First-principles data

crystal; symmetry; system; method; remark; result
HfZrO4 (hafnium zirconate); P2_1/m, monoclinic; -; GGA-PBEsol; -; formation enthalpy -3.5 eV/atom
Pb4CdSTe4; R3m, rhombohedral; -; r²SCAN; -; "a-axis lattice constant 4.479 Å; unit cell dimension c 54.71 Å; mass per unit volume 7.776 g/cm3; average nearest-neighbor distance ⟨d_NN⟩ 3.125 Å; shortest nearest-neighbor distance 3.030 Å"
SnSiS2Se2; C2, monoclinic; aluminum substitutional on silicon (Al_Si), under +3% of biaxial strain in the (001) plane ({110} on the underlying tetragonal axes), 1 in 5; GGA-PBEsol; doubtful: the moment doesn't fit the electron count, so bands are partly filled on this k-mesh; "computed maximum gap around the Fermi energy 1.606 eV; computed HOMO-LUMO energy gap ΔE_HL 0.000 eV"
beta-nickel diarsenide; -; -; GGA-PBEsol; -; formation enthalpy -0.3 eV/atom